Computed values

Calculations on Na3VO4 (space group Pmn21) with r2SCAN yield a largest squared coupling factor of the longitudinal thickness mode of 12.7 %, a maximum longitudinal piezoelectric coefficient d33 of 22.0 pC/N, a maximum longitudinal piezoelectric stress coefficient of 0.65 C/m², a maximum effective transverse piezoelectric coefficient e31,f of 0.74 C/m², a maximum piezoelectric voltage constant g33 of 328.5 mV m/N and a highest thin-film figure of merit for energy harvesting (e31,f²/ε) of 10.3 GPa.

With r2SCAN+rVV10 with independent particles and r2SCAN+rVV10's gap, we obtain for Th3Pt4Sb4 (space group I-42m) an electronic contribution to the relative permittivity at the independent-particle level of 20.59 and a variation of the optical absorption onset with polarisation of 0.03 eV.

With r2SCAN with independent particles and HSE06's gap, at 589 nm, we obtain for delafossite CuO2Sc (space group R-3m, rhombohedral) a Δn at 589 nm (for hν < direct Eg) of 0.201 and a sub-direct-gap refractive index n(589 nm) of 2.30.

With r2SCAN+rVV10, we obtain for trigonal Ge2Te5Zn3 (space group P3m1, trigonal) a static relative permittivity of 42.2.